Calculations on the H-Al pair (H_i–Al_Zr) in ordered Hf0.5Zr0.5O2 (#7) (polar orthorhombic phase, Hf and Zr in alternate (001) planes, charge -1, spin 1/2, about C1 symmetry, nucleus: O with 2 Zr at 2.11 to 2.30 Å and 2 Hf at 2.13 to 2.17 Å, 2.3 Å from the atom with the most spin) with PBEsol on HSE06 geometries (remark: this charge is never the stable one) yield an isotropic ¹⁷O HFCC of -4.13 MHz, an electron–nuclear dipolar coupling constant T for ¹⁷O (A∥ = A_iso + 2T) of -5.65 MHz, a ¹⁷O NQCC of -0.94 MHz and a site spin magnetisation (Voronoi-cell integration) of 0.075 electrons.

With optB88-vdW//rev-vdW-DF2, we obtain for CH2CH2I adsorbed on Rh(111) precovered with 3.0 PF3 per nm² (1.01 nm² cell) (remark: the same calculation in rev-vdW-DF2 missed its lab check on clean surfaces; an adsorbed state may be short-lived) a formation energy E_f with respect to gaseous CH4, HI and H2 of 0.68 eV.

With DFT-HSE06, we obtain for the Hf-C pair (Hf_Zr–C_O) in monoclinic O2Zr (charge +3, spin 1/2, on the O site with 3 Zr at a mean 2.09 Å, about C1 symmetry, nucleus: Zr with 6 O at 2.06 to 2.21 Å and 1 C at 2.33 Å, 2.33 Å from the atom with the most spin) (remark: the isotropic part is numerically unsure by about 3 MHz; the isotropic part lacks core polarization) a smallest-magnitude principal value of the ⁹¹Zr hyperfine tensor of 5.30 MHz, a ⁹¹Zr principal hyperfine coupling constant of intermediate magnitude of 14.4 MHz and a zirconium-91 principal hyperfine coupling (largest in magnitude) of -26.1 MHz.

With DFT-r2SCAN, we obtain for In_i near the a-HfO2/a-InGaZn4O7 interface (0.4 Å into the amorphous HfO2 from interface 1, bonded to 4 O at charge +3, bonded to 3 O at charge +1, Fermi level at the VBM of amorphous InGaZn4O7, against tetragonal In) (remark: one site in one model; includes a wider rearrangement of the stack; the defect moves or rebonds away from this site; not converged with the cell's size; not checked against measurements) a defect formation energy E_f for q = +2 of -1.45 eV and a defect formation energy E_f for q = +1 of 0.36 eV.

With optB86b-vdW on r2SCAN geometries, we obtain for Ru-site Ge (Ge_Ru) in tetragonal Al3Ru2 (#139) (remark: not checked against measurements) a defect formation energy of dissolved Ge, chemical potentials fixed by bulk Ge and bulk Ru of 2.24 eV.

With harmonic transition-state theory on rev-vdW-DF2, we obtain for cleavage of AlCl3* into AlCl2* + Cl* on a RuAl(100) slab terminated by Al and pre-covered by 2.5 acac per nm² (1.61 nm² cell, acac: acetylacetonate) (remark: this method missed its lab check on clean surfaces' barriers; the saddle has no imaginary mode on a rigid slab; may be too fast, as any rise to the separated fragments isn't counted) a log10 of the forward rate constant in s⁻¹ at 200 °C of 4.5, a log10 of the forward rate constant in s⁻¹ at 300 °C of 5.9 and a log10 of the forward rate constant in s⁻¹ at 400 °C of 6.9.

With G0W0@ωB97X-D3(BJ)//ωB97X-D3(BJ), we obtain for gaseous BMe2(SiCl3) (name: dimethyl(trichlorosilyl)borane) a binding energy of occupied level 1, counted from the highest, with levels of like energy grouped of 10.4 eV, a binding energy of occupied level 2, counted from the highest, with levels of like energy grouped of 11.6 eV, a binding energy of occupied level 3, counted from the highest, with levels of like energy grouped of 12.0 eV, a binding energy of occupied level 4, counted from the highest, with levels of like energy grouped of 12.2 eV, a binding energy of occupied level 5, counted from the highest, with levels of like energy grouped of 12.6 eV and a binding energy of occupied level 6, counted from the highest, with levels of like energy grouped of 13.2 eV.

Calculations on Ti-site Ni (Ni_Ti) in tetragonal O3SrTi (charge -1, spin 1/2, about C1 symmetry, nucleus: Ti with 6 O at 1.89 to 2.04 Å, 3.89 Å from the atom with the most spin) with PBEsol on HSE06 geometries (remark: some of the distortion may be the host's own) yield a site spin magnetisation (Voronoi-cell integration) of 0.002 electrons.

With RPBE on r2SCAN geometries, we obtain for molybdenum on a hafnium site at an I2-type (0001) stacking fault in hexagonal Hf (#194) (remark: not checked against measurements; a lower structure may be missing) an E_seg at the site nearest the fault plane, negative for binding of -0.114 eV.

Calculations on a zero-bias junction of w-Al0.67Sc0.33N(0001) with Ti-terminated TiN(111) on both sides (8 cation planes thick, ordered alloy with zigzag chains of the rarer cation, rock-salt TiN strained to fit the film, abrupt single-domain model, polarized from bottom to top, with one added N atom in the layer of cation plane 7 from the bottom, one per 55 Å², neutral cell) with r2SCAN+rVV10 (remark: not checked against measurements; the electrode is strained by up to 5.6%; the defect may be spread over several sites) yield a nitrogen insertion energy referenced to N2 at 0 K, uncorrected of 2.33 eV, a net electrons gained by the bottom electrode's host atoms from the defect (QTAIM) of 0.13, a number of electrons donated by the defect to the top electrode's own atoms (Bader analysis) of -1.12 and a Bader charge of the added N of -1.29 e.

With DD-r2SCAN, we obtain for the Mg-B pair (Mg_Si–B_Si) in 4H-CSi (both on k sites of Si, spin moment 3 μB in charge state 0 and 2 μB in charge state -1, metastable in charge state -1) (remark: the spin is unsure) a trap level Et − Ev (0/-1) of 0.81 eV and a trap depth Ec − Et (0/-1) of 2.69 eV.

With r2SCAN on HSE06 geometries, we obtain for the Si-Ga pair (Si_Al–Ga_Al) in theta-Al2O3 (#12) (charge 0, spin 1/2, on the Al site with 4 O at a mean 1.77 Å and the Al site with 4 O at a mean 1.77 Å, about C1 symmetry, nucleus: O with 1 Ga at 1.90 Å and 3 Al at 1.91 to 1.94 Å, 3.37 Å from the atom with the most spin) (remark: this charge is never the stable one; in a test radical the isotropic part was over 25% off the all-electron value) an isotropic ¹⁷O HFCC of -83.5 MHz and an electron–nuclear dipolar coupling constant T for ¹⁷O (A∥ = A_iso + 2T) of -8.57 MHz.

With HSE06-D3(BJ)//r2SCAN+rVV10 with a ωB97M-V cluster correction, we obtain for the reaction Si(SiH3)4(g) + H* → Si(SiH3)3* + SiH4(g) (exchange with a surface group; the two bonds swap partners) at a surface Si atom on H-terminated Si(001)-(2×1) (calculated in a cell of 2.36 square nanometers) (remark: not checked against measurements) a reaction barrier with respect to the adsorbed initial state of 2.81 eV, a barrier height measured from the separated reactants of 2.07 eV, a ΔE‡_rev (adsorbed products → TS) of 2.92 eV and an overall energy barrier including desorption (largest rise from any state to a subsequent one) of 2.81 eV.

Calculations on Mn on Ga's site next to P on N's site in wurtzite GaN (P63mc) (charge +2, spin 1, about C3v symmetry, nucleus: Ga with 3 N at 1.92 Å and 1 P at 2.27 Å, 3.7 Å from the atom with the most spin, mean of 3 alike) with DFT-HSE06 yield a ⁶⁹Ga quadrupole coupling constant of 21.5 MHz, a quadrupolar asymmetry parameter ηQ of 0.15, a site spin magnetisation (Voronoi-cell integration) of 0.006 electrons, a Ns↑ − Ns↓ in the atom's PAW sphere of 0.001 electrons and a net p-electron spin within the atom's projector augmented-wave sphere of 0.005 electrons.

Calculations on N on O's site next to a vacancy of O in MgO (Fm-3m) (charge +2, spin 1/2, about C2 symmetry, nucleus: Mg with 4 O at 1.96 to 2.09 Å and 1 N at 2.07 Å, 2.07 Å from the atom with the most spin, mean of 2 alike) with DFT-HSE06 yield a ²⁵Mg quadrupolar coupling constant CQ of -9.45 MHz, a quadrupolar asymmetry parameter ηQ of 0.82, a site spin magnetisation (Voronoi-cell integration) of -0.008 electrons, a Ns↑ − Ns↓ in the atom's PAW sphere of -0.002 electrons and a net p-electron spin within the atom's projector augmented-wave sphere of -0.002 electrons.

With r2SCAN+rVV10, we obtain for ZrO2:(Y,Mo) in the polar Pca2₁ phase, on 6.25% and 3.12% of cation sites respectively (fully relaxed (zero stress), one Zr29Y2MoO64 SQS realization, single ferroelectric domain, Voigt axes 1 ∥ long lattice vector and 3 ∥ P counted from fluorite) (remark: not checked against measurements) an elastic modulus C44 of 84 GPa, an elastic modulus C55 of 82 GPa and an elastic modulus C66 of 118 GPa.

With optB86b-vdW, we obtain for 4L GaS (AbbA/CaaC/AccA/CaaC) (anion positions in capital letters, lowest atomic plane first) (remark: not checked against measurements) a calculated energy gap of 1.80 eV.

Calculations on one impact of a neutral 25 eV Ar atom on (0001) surface of α-quartz SiO2 bearing 9.7 geminal silanols per nm² (incident along the normal, aimed at a point 0.1 Å from the highest Si atom, on a line that passes 1.36 Å from O at the top and 1.42 Å from O 0.2 Å below the top, slab at 0 K, depths below the host's highest atom, negative above it) with r2SCAN molecular dynamics (remark: the total energy wasn't well conserved; one trajectory, not a mean) yield an Ek(slab) after 279 fs of 7.65 eV.

With RPBE ΔSCF on r2SCAN+rVV10 geometries, we obtain for a surface Mo atom (bonded to O and 10 Mo, and to O of the adsorbate; 1.2 Å below the adsorbate-free surface's top heavy atom; one of 2 alike) beside intact adsorbed MoOCl4 on Mo(110) slab with a p(2×1) array of O adatoms in threefold-coordinated hollows (½ monolayer) (areal coverage of 0.89 per square nanometer) (remark: its lab check passed, but had no case like this; partly dissociated, with a bond stretched by over 18%; at best metastable, as a reacted form is lower) an EB(Mo 3d5/2) (EF = 0, calibrated to one experimental line) of 228.14 eV and a Mo 3d5/2 binding energy shift relative to the substrate peak of 0.25 eV.

Calculations on one additional Rh atom in normal-density a-SiO2 (bond-switching model) (charge +2, Fermi level at the gap centre, ⟨lowest-energy site⟩ averaged over the simulation cells) with r2SCAN+rVV10 on r2SCAN geometries (remark: not checked against measurements; the glass is a bond-switching model) yield a solution energy relative to bulk Rh of 5.94 eV and an E_sol (ref. free Rh atom) of 0.16 eV.

With RPBE//r2SCAN+rVV10, we obtain for the reaction WF6 → WF5* + F* (dissociative adsorption) on bare Pd(111) (1.05 nm² cell) (remark: r2SCAN+rVV10 missed its lab check on barriers; its electronic state is in doubt) an energy barrier measured from the adsorbed state of 2.05 eV, an ETS − E(separated reactants) of 2.44 eV, a reverse barrier of 0.35 eV and an overall barrier height, largest energy difference between any state and a later, higher one of 2.44 eV.

Calculations on a Zn atom (bonded to 4 O; 3.94 Å from the defect) at an O vacancy holding one H (charge -1; as H on metal; the missing O was bonded to 2 Ga and 1 Zn; nearest metals Zn at 1.8 Å, Ga at 1.9 Å, Ga at 2.1 Å, Zn at 2.7 Å and Ga at 3.4 Å) in a-Ga-Zn-O (cation ratio Ga:Zn = 1:2) with DFT-r2SCAN (remark: such values missed their lab check; a learned potential made the glass; metals trap two of the electrons, and in HSE06 such forms are almost never as stable as charge +1) yield a C_Q(⁶⁷Zn) of 31.4 MHz and a ηQ of 0.28.

With DFT-r2SCAN, we obtain for the Zn-Zn pair (Zn_In–Zn_In) in bixbyite In2O3 (#206) (q = 0, 6-fold coordinated In site, host In–O bond lengths 2.13–2.23 Å) (remark: such values missed their lab check) an initial-state shift in O 1s core-electron binding energy (ΔCEBE) from its perfect-crystal value, for a single atom 1.1 Å from the defect center of -0.33 eV, an initial-state shift in O 1s core-electron binding energy (ΔCEBE) from its perfect-crystal value, for a single atom 2.1 Å from the defect center of 1.93 eV, an initial-state shift in O 1s core-electron binding energy (ΔCEBE) from its perfect-crystal value, for a single atom 2.6 Å from the defect center of -0.34 eV, an oxygen 1s initial-state core-level shift (CLS) in binding energy with respect to the pristine crystal, for the one atom with the lower value among 2 inequivalent types 2.8 Å from the center of the defect of -0.41 eV, an O 1s BE shift vs. defect-free bulk in the initial-state approximation (single atom 2.8 Å from the defect centre, higher-valued of 2 environments at this distance) of 0.02 eV and an initial-state shift in O 1s core-electron binding energy (ΔCEBE) from its perfect-crystal value, for a single atom 3.0 Å from the defect center of -0.31 eV.

Calculations on a Ga atom (bonded to 5 O; 2.62 Å from the defect) at an O vacancy with one H 3.6 Å away (charge -1; as H on metal; the missing O was bonded to 1 In and 2 Ga; the metals nearest to the vacant site are In at 1.5 Å, Ga at 1.7 Å, In at 2.5 Å, Ga at 3.0 Å and Ga at 3.3 Å) in a-In-Ga-O (cation ratio In:Ga = 1:2) with LAK on r2SCAN geometries (remark: such values missed their lab check; a learned potential made the glass; metals trap two of the electrons, and in HSE06 such forms are almost never as stable as charge +1; the sign means little, as η is near 1) yield a ⁷¹Ga quadrupole coupling C_Q (eQV_zz/h) of 22.5 MHz.